Computed values

| crystal | case | method | remark | result |
|---|---|---|---|---|
| amorphous ternary oxide containing indium and zinc in a mole ratio of 2 to 1 | In atom (bonded to 5 O; 2.53 Å from the defect) at an O vacancy holding one H (charge -1; as H on metal; the missing O was bonded to 3 In and 1 Zn; nearest metals Zn at 1.8 Å, In at 1.8 Å, In at 2.2 Å, Zn at 2.9 Å and In at 3.2 Å) | HSE06 on r2SCAN geometries | such values missed their lab check, which had only other elements; a learned potential made the glass; it may ionize in a larger cell; metals trap two of the electrons, and in HSE06 such forms are almost never as stable as charge +1; the sign means little, as η is near 1 | quadrupole coupling C_Q of ¹¹⁵In 77 MHz |
| glassy InGaZnO4 | In atom (bonded to 6 O and 1 H; to 6 O without the defect; 2.08 Å from the defect) at an O vacancy holding one H (charge -1; as H on metal; the missing O was bonded to 2 In, 1 Ga and 1 Zn; nearest metals In at 1.6 Å, In at 2.0 Å, Zn at 2.2 Å, Ga at 3.3 Å and Ga at 3.4 Å) | LAK on r2SCAN geometries | such values missed their lab check, which had only other elements; a learned potential made the glass; metals trap two of the electrons, and in HSE06 such forms are almost never as stable as charge +1 | quadrupole coupling C_Q of ¹¹⁵In -144 MHz |
| amorphous In-Ga oxide (In:Ga = 1:1) | In atom (bonded to 6 O; to 5 O without the defect; 3.72 Å from the defect) at an O vacancy (charge +2; the missing O was bonded to 2 In and 1 Ga; nearest metals Ga at 2.5 Å, In at 2.5 Å, In at 2.6 Å, Ga at 2.7 Å and In at 3.4 Å) | LAK on r2SCAN geometries | such values missed their lab check, which had only other elements; a learned potential made the glass | quadrupole coupling C_Q of ¹¹⁵In -215 MHz |
| glassy In2O3 | In atom (bonded to 5 O at 2.08 to 2.21 Å) (the highest in coupling of 3 such), defect-free quenched configuration #1 | r2SCAN with semicore states | such values missed their lab check, which had only other elements; a learned potential made the glass | quadrupole coupling C_Q of ¹¹⁵In 193 MHz |
| non-crystalline In–Ga–Zn oxide with [In]:[Ga]:[Zn] = 2:1:2 | In atom (bonded to 5 O; 2.51 Å from the defect) at an O vacancy holding two H (charge +2; as one H on metal and a hydroxyl; the missing O was bonded to 2 In and 2 Zn; nearest metals In at 2.2 Å, In at 2.6 Å, Zn at 2.7 Å, Zn at 3.0 Å and In at 3.8 Å) | HSE06 on r2SCAN geometries | such values missed their lab check, which had only other elements; a learned potential made the glass; the structure isn't a minimum in HSE06 | quadrupole coupling C_Q of ¹¹⁵In 215 MHz |
| non-crystalline In–Ga–Zn oxide with [In]:[Ga]:[Zn] = 3:1:1 | In atom (neighbours O at 2.08, 2.12, 2.17, 2.17 and 2.18 Å; nearest metal In at 3.24 Å; 2.22 Å from the defect) at an O vacancy (charge +2; the missing O was bonded to 2 In and 1 Ga; nearest metals Ga at 1.9 Å, In at 2.2 Å, In at 2.2 Å, In at 3.4 Å and In at 3.8 Å) | LAK on r2SCAN geometries | such values missed their lab check, which had only other elements; a learned potential made the glass; includes a lasting rearrangement of the glass | quadrupole coupling C_Q of ¹¹⁵In -115 MHz; field-gradient asymmetry η 0.44 |
| amorphous In-Ga oxide (In:Ga = 1:2) | In atom (bonded to 6 O at 2.07 to 2.39 Å), defect-free, quenched sample 1 | r2SCAN with semicore states | such values missed their lab check, which had only other elements; a learned potential made the glass | quadrupole coupling C_Q of ¹¹⁵In 252 MHz |
| amorphous ternary oxide containing indium and gallium in a mole ratio of 3 to 1 | In atom (bonded to 5 O; 3.67 Å from the defect) at an O vacancy (charge +2; the missing O was bonded to 4 In; nearest metals In at 2.0 Å, In at 2.2 Å, In at 2.3 Å, In at 3.0 Å and Ga at 3.2 Å) | LAK on r2SCAN geometries | such values missed their lab check, which had only other elements; a learned potential made the glass | quadrupole coupling C_Q of ¹¹⁵In -179 MHz |
| non-crystalline In–Ga–Zn oxide with [In]:[Ga]:[Zn] = 2:1:1 | In atom (bonded to 5 O; 3.79 Å from the defect) at an O vacancy holding two H (charge +2; as one H on metal and a hydroxyl; the missing O was bonded to 1 In, 1 Ga and 1 Zn; nearest metals Ga at 1.8 Å, Zn at 2.1 Å, In at 2.1 Å, Ga at 3.0 Å and Zn at 3.6 Å) | LAK on r2SCAN geometries | such values missed their lab check, which had only other elements; a learned potential made the glass; includes a lasting rearrangement of the glass | quadrupole coupling C_Q of ¹¹⁵In 165 MHz |
| amorphous In-Ga-Zn oxide (In:Ga:Zn = 2:2:1) | In atom (bonded to 6 O; to 5 O without the defect; 2.90 Å from the defect) at interstitial H (charge -1; as a hydroxyl; nearest metals Zn at 2.4 Å, Zn at 2.5 Å, In at 2.8 Å, In at 2.9 Å and In at 2.9 Å) | LAK on r2SCAN geometries | such values missed their lab check, which had only other elements; a learned potential made the glass; metals trap two of the electrons, and in HSE06 such forms are almost never as stable as charge +1; includes a lasting rearrangement of the glass | quadrupole coupling C_Q of ¹¹⁵In -188 MHz |
| non-crystalline In–Ga–Zn oxide with [In]:[Ga]:[Zn] = 4:2:3 | In atom (with a share of the trapped electrons; neighbours O at 2.13, 2.18, 2.19 and 2.32 Å; nearest metal In at 2.72 Å; 3.2 Å from the defect) at interstitial H (charge -1; as a hydroxyl; nearest metals Zn at 2.4 Å, Ga at 2.5 Å, Zn at 3.0 Å, In at 3.2 Å and Ga at 3.3 Å) | r2SCAN | such values missed their lab check, which had only other elements; a learned potential made the glass; it may ionize in a larger cell; metals trap two of the electrons, and in HSE06 such forms are almost never as stable as charge +1; includes a lasting rearrangement of the glass | quadrupole coupling C_Q of ¹¹⁵In 351 MHz; field-gradient asymmetry η 0.81 |
| amorphous In-Zn oxide (In:Zn = 1:3) | In atom (bonded to 4 O; to 5 O without the defect; 2.40 Å from the defect) at an O vacancy holding two H (charge 0; as two H on metals; the missing O was bonded to 2 In and 2 Zn; nearest metals Zn at 1.9 Å, Zn at 2.3 Å, In at 2.4 Å, In at 2.6 Å and Zn at 2.7 Å) | r2SCAN | such values missed their lab check, which had only other elements; a learned potential made the glass; includes a lasting rearrangement of the glass | quadrupole coupling C_Q of ¹¹⁵In -157 MHz; field-gradient asymmetry η 0.37 |
| non-crystalline In–Ga–Zn oxide with [In]:[Ga]:[Zn] = 5:1:6 | In atom (bonded to 5 O at 2.03 to 2.20 Å), defect-free quenched configuration #3 | r2SCAN | such values missed their lab check, which had only other elements; a learned potential made the glass; the sign means little, as η is near 1 | quadrupole coupling C_Q of ¹¹⁵In 189 MHz; field-gradient asymmetry η 0.90 |
| amorphous ternary oxide containing indium and zinc in a mole ratio of 1 to 1 | In atom (bonded to 5 O; to 6 O without the defect; 2.41 Å from the defect) at an O vacancy (charge +2; the missing O was bonded to 3 In and 2 Zn; nearest metals In at 2.0 Å, In at 2.4 Å, Zn at 2.5 Å, Zn at 2.7 Å and In at 2.7 Å) | HSE06 on r2SCAN geometries | such values missed their lab check, which had only other elements; a learned potential made the glass | quadrupole coupling C_Q of ¹¹⁵In -310 MHz |
| amorphous In-Ga-Zn oxide (In:Ga:Zn = 1:3:2) | In atom (bonded to 5 O at 2.06 to 2.22 Å), defect-free, quenched sample 7 | LAK on r2SCAN geometries | such values missed their lab check, which had only other elements; a learned potential made the glass | quadrupole coupling C_Q of ¹¹⁵In -93 MHz |
| amorphous In-Ga-Zn oxide (In:Ga:Zn = 3:1:2) | In atom (bonded to 5 O at 2.08 to 2.27 Å), defect-free, quenched sample 7 | r2SCAN with semicore states | such values missed their lab check, which had only other elements; a learned potential made the glass | quadrupole coupling C_Q of ¹¹⁵In -228 MHz |
| amorphous In-Zn oxide (In:Zn = 5:1) | In atom (bonded to 6 O at 2.09 to 2.34 Å), defect-free, quenched sample 1 | LAK on r2SCAN geometries | such values missed their lab check, which had only other elements; a learned potential made the glass | quadrupole coupling C_Q of ¹¹⁵In -157 MHz |
| amorphous In-Ga-Zn oxide (In:Ga:Zn = 4:1:1) | In atom (bonded to 6 O at 2.14 to 2.28 Å), defect-free, quenched sample 4 | HSE06 on r2SCAN geometries | such values missed their lab check, which had only other elements; a learned potential made the glass; the sign means little, as η is near 1 | quadrupole coupling C_Q of ¹¹⁵In -167 MHz |
| non-crystalline In–Ga–Zn oxide with [In]:[Ga]:[Zn] = 10:1:1 | In atom (bonded to 4 O; to 5 O without the defect; 2.71 Å from the defect) at an O vacancy (charge +2; the missing O was bonded to 3 In and 1 Zn; nearest metals Zn at 2.3 Å, In at 2.3 Å, In at 2.4 Å, In at 2.7 Å and Zn at 3.1 Å) | r2SCAN | such values missed their lab check, which had only other elements; a learned potential made the glass | quadrupole coupling C_Q of ¹¹⁵In 266 MHz; field-gradient asymmetry η 0.52 |
| amorphous ternary oxide containing indium and zinc in a mole ratio of 1 to 2 | In atom (bonded to 6 O; 3.66 Å from the defect) at an O vacancy (charge 0; the missing O was bonded to 2 In and 2 Zn; nearest metals Zn at 1.7 Å, In at 1.8 Å, In at 2.1 Å, Zn at 2.9 Å and Zn at 3.5 Å) | HSE06 on r2SCAN geometries | such values missed their lab check, which had only other elements; a learned potential made the glass; it may ionize in a larger cell | quadrupole coupling C_Q of ¹¹⁵In 287 MHz |